Computed values

[hybrid DFT (HSE06)] 4H-SiC (P63mc), Si on C's site next to Si on C's site, 4H polytype, charge +1, spin 1/2, on the hexagonal site of C and the hexagonal site of C, about Cs symmetry, nucleus: C with 4 Si at 1.87 to 1.90 Å, 3.22 Å from the atom with the most spin, mean of 2 alike: ¹³C hyperfine tensor eigenvalue with the smallest absolute value = 6.16 MHz, principal ¹³C hyperfine coupling constant of intermediate magnitude = 6.36 MHz, largest-magnitude principal component of the carbon-13 HFC tensor = 36.7 MHz, core-polarization correction to the ¹³C Fermi-contact hyperfine coupling = -11.7 MHz